r2SCAN gives Zr4Al2C5 (P-3m1) a mean atomic volume of 12.6 Å³ per atom. HSE06 gives Sc2AlC2Cl (R3m) a calculated direct band gap of 1.65 eV. r2SCAN+rVV10 gives Li9Mn2P4H (I4/m) a mean atomic volume of 15.2 Å³ per atom. r2SCAN predicts that Co5Ni4Be11 (P4/mmm) has a ΔH_f of -0.32 eV/atom.